Simulation summary

| Formula | Symmetry | Theory | Energy of mixing ΔE_mix (reference states: PtOSe and PtOS, both in space group P3m1) [meV/atom] |
|---|---|---|---|
| Pt2O2SeS | Pm | vdW-DF-cx | 1.282 |